Calculated properties

1. In₃AlSb₄ (No. 8), biaxially strained by +3% in the (010) plane: r2SCAN (remark: doubtful) E(ε) − E(0) 17.03 meV per atom
2. Ge₃Si (No. 156), +5.4% [1-100]/[0001] shear strain: PBEsol E(ε) − E(0) 7.966 meV per atom, shear stress 2.161 GPa